Calculated properties

Within r²SCAN molecular dynamics, a primary knock-on nitrogen atom in BN (space group F-43m, cubic) (struck atom bonded to 4 B, 35.7 eV transferred, single event, 184 atoms per cell, 0 K, initial momentum along [-0.2 -1 -0.57], 29° off the direction to a bonded atom, B lying 1.4 Å downrange at a lateral offset of 0.8 Å) is found to have a kinetic energy of the primary knock-on atom at 26.31 fs of 0.54 eV, a kinetic energy of the primary knock-on atom at 39.61 fs of 0.35 eV, a kinetic energy of the primary knock-on atom at 59.68 fs of 0.53 eV, a kinetic energy of the primary knock-on atom at 88.36 fs of 0.22 eV and a kinetic energy of the primary knock-on atom at 130.5 fs of 0.26 eV. Within rev-vdW-DF2, the surface reaction HCOOH_ads → HCOO_ads + H_ads on Mo(321) with 5.4 × 10¹⁴ cm⁻² of preadsorbed I (1.11 nm² of surface per periodic cell) is found to have an O–H distance in the transition state, breaking bond of 1.23 Å, a transition-state imaginary-mode wavenumber with immobile slab atoms, sign dropped of 1167 cm-1, a q_ads(TS), net Bader charge of -0.44 e and a ZPE correction to the forward barrier of -0.13 eV. Within HSE, a N_O-Ti_In pair in bixbyite In2O3 (charge +1, spin 1/2, on the In site with 6 O at a mean 2.19 Å, about C1 symmetry, nucleus: Ti with 5 O at 1.90 to 2.19 Å and 1 N at 2.02 Å, part of the defect, 2.02 Å from the atom with the most spin) (remark: this charge is never the stable one) is found to have a ∫(ρ↑ − ρ↓) dV over the atom's Voronoi cell of -0.029 electrons, a s-orbital spin population in the atom's PAW sphere of -0.002 electrons, a PAW-sphere p spin population of the atom of -0.003 electrons and an integrated d spin density inside the atomic PAW sphere of -0.029 electrons. An O atom (bonded to 3 Ga; 3.18 Å from the defect) at an O vacancy with one H 2.7 Å away (charge -1; as H on metal; the missing O was bonded to 1 In and 2 Ga; the metals nearest to the vacant site are Ga at 0.8 Å, In at 2.3 Å, Ga at 2.8 Å, Ga at 3.2 Å and Ga at 3.5 Å) in amorphous In-Ga mixed oxide with a molar In-to-Ga ratio of 1:2 was studied in r²SCAN (remark: not checked against measurements; a learned potential made the glass; metals trap two of the electrons, and in HSE06 such forms are almost never as stable as charge +1; without the cell's charged background, about 0.2 eV higher per unit of positive charge; with the core hole its sign may differ), where its initial-state O 1s core-level shift (CLS) from the mean O binding energy in the defect-free film equals 0.62 eV and its O 1s BE shift (initial state only, same atom, defective minus pristine) equals 0.27 eV. Within r²SCAN+rVV10//rev-vdW-DF2, the reaction Ti(Cp)* → Ti(cyclo[CCHCHCHCH])* + H* on Si/Ti-terminated Ti5Si3(0001) (remark: the same calculation in rev-vdW-DF2 missed its lab check; run without spin, with rev-vdW-DF2's change with spin added) is found to have an activation barrier relative to the adsorbed reactant of 0.84 eV. Within r²SCAN+rVV10, the band of the bend of SiH bonded to two C and Si (the higher in wavenumber of 2 such; 3 modes per cell) at the reacting site before the step CH3(g) + H* → CH4(g) (at a surface Si atom) on H-covered 3C-SiC(001)-2×1 (cell covering 1.5 square nanometres) (remark: not checked against measurements; less sure, as it couples to atoms that were held) is found to have an IR intensity per cell from the dynamic dipole normal to the surface of 0.5 km/mol. A C atom (in C14H18Ru; bonded to 3 C) of reacted Ru(EtCp)2 (rearranged) on Ru(0001) (clean surface) (0.99 nm⁻² coverage) was studied in RPBE ΔSCF on r²SCAN+rVV10 geometries (remark: its lab check passed, but had no case like this; other products may be lower), where its C 1s core-level binding energy relative to EF (calibrated against one experimental peak) equals 284.10 eV. Within LAK on r²SCAN geometries, an O atom (bonded to 2 Ga and 1 Zn; to 2 Ga and 2 Zn without the defect; 2.70 Å from the defect) at an O vacancy (charge +2; the missing O was bonded to 2 Ga and 1 Zn; nearest metals Ga at 2.0 Å, Ga at 2.4 Å, Zn at 2.7 Å, Ga at 3.5 Å and Ga at 3.7 Å) in amorphous Ga-Zn mixed oxide with a molar Ga-to-Zn ratio of 1:1 (remark: such values missed their lab check; a learned potential made the glass) is found to have a ¹⁷O quadrupole coupling constant (C_Q) of 4.68 MHz. Within LAK on r²SCAN geometries, a Zn atom (bonded to 4 O; 3.40 Å from the defect) at an O vacancy with one H 2.4 Å away (charge -1; as H on metal; the missing O was bonded to 2 In, 1 Ga and 1 Zn; the metals nearest to the vacant site are In at 1.7 Å, Ga at 1.9 Å, Zn at 2.3 Å, In at 2.6 Å and Zn at 3.4 Å) in amorphous In-Ga-Zn oxide (In:Ga:Zn = 1:3:6) (remark: such values missed their lab check; a learned potential made the glass; it may ionize in a larger cell; metals trap two of the electrons, and in HSE06 such forms are almost never as stable as charge +1) is found to have an electric quadrupole interaction constant C_Q(⁶⁷Zn) of 24.0 MHz. Within r²SCAN+rVV10, the reaction PH2C(CH3)3(g) → PHC(CH3)3* + H* (dissociative adsorption; PHC(CH3)3 goes to the Al atom and H to the Sb atom) at two bonded surface atoms (bare Al and bare Sb) on clean AlSb (110) (cell cross-section 1.61 nm² parallel to the surface) is found to have a zero-point correction to Ea from the adsorbed state of -0.13 eV, a ΔE_ZPE of the TS with respect to the separated reactants of -0.10 eV, a zero-point energy correction to the adsorption energy before reaction of 0.03 eV and a ΔZPE of reaction (separated reactants → product) of -0.05 eV. The reaction Si-O + HBr → Si-Br + H-O of one molecule with one Si-O bond in amorphous carbon-doped silicon oxide (SiCOH) with a methyl/Si molar ratio of one third (represented by Si30C10O55H30) (attack on Si bonded to 4 O, cleaving one typical 1.62 Å bond to O that bridges 2 Si at 137°) was studied in PBE0-D3(BJ) on r²SCAN+rVV10 geometries (remark: the glass is a bond-switching model), where its calculated Eg (Γ point, unreacted cell without the molecule) equals 7.95 eV and its calculated Γ–Γ gap of the periodic cell at the reactant-complex geometry equals 7.12 eV. The recoil ejection of NH3 from the surface of initially adsorbate-free TiN(100) slab with H added at an areal density of 8.4 nm⁻² (NH3 launched as a whole along the outward normal, its N having 1 bond to surface Ti and lying 0.65 Å below the outermost atom, 0.71 nm² surface cell, T = 0 K) was studied in r²SCAN, where its initial length of the N–Ti bond to the surface equals 2.22 Å, its mean internal N-H bond length of the group before the kick equals 1.03 Å, its total Bader charge of the group before recoil equals 0.02 e, its pre-kick Bader charge of the kicked N equals -1.34 e and its average Bader charge on the bonded Ti neighbours prior to recoil equals 1.77 e. An ordered monolayer of the thiol C8H18S (R-SH → RS* + ½ H2, R = octyl) on unmodified palladium (111) (3.81 × 10¹⁴ molecules/cm², 1 per cell) was studied in rev-vdW-DF2 (remark: this kind of calculation missed its lab check; r2SCAN+rVV10's magnetism here may be an artefact; such tilts were far too large), where its chain tilt with respect to the substrate normal equals 48 °. Interstitial Sb in MgO (space group Fm-3m) (in the lowest form on its migration path) was studied in HSE (remark: not checked against measurements), where its algebraically smallest eigenvalue of Pij, the elastic dipole tensor, in the -1 charge state with EF at the valence-band edge (positive if the crystal expands) equals 48.3 eV, its intermediate principal value of the elastic dipole tensor (positive = expansive) for charge state -1, Fermi level at the VBM equals 58.5 eV and its largest elastic dipole eigenvalue at charge -1, Fermi energy at the valence-band maximum (positive if the lattice expands) equals 58.5 eV. Within RPBE//r²SCAN+rVV10, the etch step (*O)SiF3 + HF(g) + HF(g) → *OH + HF(g) + SiF4(g) (HF breaking the last Si-O back bond, with a second HF as the proton's relay; once the site has reacted with 2 HF; the site also has a dative bond to *NH2) on amorphous Si2N2O with 1.7 NH2, 3.4 OH and 3.4 NH per nm² (at the Si that starts bonded to F at 1.64, F at 1.64, F at 1.67, N at 1.75 and O at 1.77 Å, whose 1.77 Å bond breaks, 1.18 nm² cell) (remark: not checked against measurements; one patch of a glass that a learned potential made; one site of one small amorphous model; the reference surface relaxed to a lower form; the surface is metastable, as it has a lower form) is found to have a ΔE_rxn (separated reactants → separated products, best site found) of -1.38 eV. An O atom (bonded to 3 In and 1 Zn; 3.09 Å from the defect) at an O vacancy with one H 2.9 Å away (charge -1; as H on metal; the missing O was bonded to 2 In, 1 Ga and 1 Zn; the metals nearest to the vacant site are Ga at 1.4 Å, In at 2.0 Å, In at 2.2 Å, Zn at 2.4 Å and Ga at 3.2 Å) in amorphous In-Ga-Zn oxide (In:Ga:Zn = 3:1:1) was studied in r²SCAN (remark: not checked against measurements; a learned potential made the glass; the structure isn't a minimum in HSE06; it may ionize in a larger cell; metals trap two of the electrons, and in HSE06 such forms are almost never as stable as charge +1; without the cell's charged background, about 0.2 eV higher per unit of positive charge; with the core hole its sign may differ), where its initial-state O 1s core-level shift (CLS) from the mean O binding energy in the defect-free film equals -0.05 eV and its O 1s BE shift (initial state only, same atom, defective minus pristine) equals -0.13 eV.